First-principles data

1. solid Mg4(OiPr)4(Me)4, molecular crystal, space group P2/c, 2 formula units per primitive cell: rev-vdW-DF2 shortest Mg···C contact between neighbouring molecules 3.60 Å